DFT results

compound; case; functional; remark; result
orthorhombic tritantalum pentanitride; point defect Ga_{Ta}, 8f position, CN = 6 (N), average neighbour distance 2.09 Å; r²SCAN; this charge state isn't settled; μ_Ga in the PAW sphere at defect charge state q = +1 0.00 Bohr magnetons
gas-phase reaction [Ga(SiH3)3]2 → 2 Ga(SiH3)3; -; a collision-limit estimate on PBE0-D3(BJ); not checked against measurements; "log₁₀ of the upper-bound high-pressure-limit rate coefficient in s⁻¹ at 200 °C 9.4; log₁₀ of the upper-bound high-pressure-limit rate coefficient in s⁻¹ at 300 °C 11.4; log₁₀ of the upper-bound high-pressure-limit rate coefficient in s⁻¹ at 400 °C 12.9"